DFT results

## RbCaI3 in Pnma
r²SCAN+rVV10 results
electron band mass: 0.77 m₀

## AgTaO3 in R-3c
r²SCAN+rVV10 results
electron band mass: 0.49 m₀

## Sr3SnS4 in Pm-3m
r²SCAN+rVV10 results
electron band mass: 0.24 m₀

## Zn2P2Se6 in C2/m
DFT-r2SCAN results
electron band mass: 0.24 m₀

## Ca5P8 in C2/m
DFT-r2SCAN results
electron band mass: 0.55 m₀

## KCuMnS2 in I-4m2
DFT-r2SCAN results
electron band mass: 0.90 m₀

## Li2BaTa2O7 in I4/mmm
DFT-r2SCAN results
electron band mass: 0.47 m₀

## ThSeS in P42/mmc
DFT-r2SCAN results
electron band mass: 0.90 m₀